{"formula": "gaseous IrO3", "case": "name: iridium trioxide", "xc": "binary-encounter-Bethe (BEB) theory on G0W0 levels//ωB97X-D3(BJ)", "remark": "not checked against measurements", "electron-impact ionisation rate coefficient for Maxwellian electrons at kT = 2 eV [m³/s]": 9.5e-17, "electron-impact ionisation rate coefficient for Maxwellian electrons at kT = 3 eV [m³/s]": 1e-15, "electron-impact ionisation rate coefficient for Maxwellian electrons at kT = 5 eV [m³/s]": 8.4e-15, "electron-impact ionisation rate coefficient for Maxwellian electrons at kT = 10 eV [m³/s]": 5.2e-14}